compound & symmetry & system & theory & remark & result \\
\hline
Rb2BaHg2F4 & Cmmm & - & r2SCAN+rVV10 & - & net magnetic moment μ 0.00 μ_B/atom \\
K6Zn2O5 & I-42m & - & r²SCAN & - & net magnetic moment μ 0.00 μ_B/atom \\
CaPt3As & P4/nmm & - & r²SCAN & - & net magnetic moment μ 0.00 μ_B/atom \\
orthorhombic ScGeH & Cmcm & - & PBEsol with the coupling to phonons & - & γ 2.48 mJ/(mol K²) \\
tetragonal KZnSb & P4/nmm & temperature: 300 & PET-OMat, anharmonic (SCPH), static frequency at 300 K, on a structure that the potential relaxed and DFT didn't & - & static frequency of the lowest Γ-point optical phonon at room temperature from SCPH with a machine-learned potential 47 cm⁻¹ \\
orthorhombic Sr$_3$SiO & Imma & - & r²SCAN & - & mass per unit volume 3.99 g/cm3; energy above the convex hull of competing phases -17 meV/atom; atomization energy per atom 4.06 eV per atom \\
Tl4HgBr6 & P4/mnc & - & r2SCAN+rVV10 & - & net magnetic moment μ 0.00 μ_B/atom \\
hexagonal thallous arsenate (Tl$_3$AsO$_4$) & P6$_3$ & - & r2SCAN+rVV10 & - & pressure coefficient of the mean refractive index 103.71 10⁻³ per GPa; maximum stress-optic constant C 32.2 per TPa; maximum acousto-optical figure of merit n⁶p²/(ρv³) for longitudinal sound waves 282.16 10⁻¹⁵ s³/kg; largest Brillouin scattering figure of merit n⁷p²/ρv 1904.4 10⁻⁹ m² s/kg \\
K3Sc(BO3)2 & P-3m1 & - & r²SCAN & without LO-TO splitting & ω$_{max}$(Γ) 1194 cm⁻¹ \\
monoclinic potassium dititanate (K$_2$Ti$_2$O$_5$) & C2/m & - & r²SCAN & - & volume 15.6 Å^3/atom \\
rhombohedral RaZr$_4$S$_8$ & R-3m & - & r²SCAN & - & transport spin polarization (negative if minority spins dominate) 0.0 %; smallest principal plasma frequency 0.55 eV; maximum directional plasma frequency ω$_p$,max 3.12 eV; electron mean free path–resistivity product λρ_0 32.7 10⁻¹⁶ Ω m²; resistivity times electron mean free path along the axis where the product is smallest 22.2 10⁻¹⁶ Ω m²; highest ρλ among the transport axes 563.2 10⁻¹⁶ Ω m² \\
tetragonal silver(I) perrhenate (AgReO$_4$) & I4$_1$/a & - & r2SCAN+rVV10 & - & net magnetic moment μ 0.00 μ_B/atom \\
tetragonal ThPa$_4$Co$_5$Sn$_5$ & I-4 & - & r²SCAN & - & mass per unit volume 10.47 g/cm3; energy above the convex hull of competing phases 7 meV/atom; atomization energy per atom 5.15 eV per atom; density of states at the Fermi energy 0.65 per eV per atom \\
monoclinic LiTbMo$_2$O$_8$ & C2 & - & r²SCAN & - & high-frequency dielectric constant ε$_∞$ 4.05; lowest zone-center optical phonon frequency 58 cm⁻¹; maximum phonon frequency ω$_{max}$ at Γ (with NAC) 928 cm⁻¹; mean polar phonon frequency 82 cm⁻¹ \\
tetragonal V$_3$IrB$_4$ & I-4m2 & - & r²SCAN & - & E$_f$ -0.77 eV per atom \\
Pr4O5Se & Pm & - & r²SCAN & - & max. k_t² 15.6 %; highest longitudinal piezoelectric stress constant 3.30 C/m2; hydrostatic piezoelectric charge coefficient 19.7 pC/N; maximum thickness-shear electromechanical coupling coefficient k² 18.1 % \\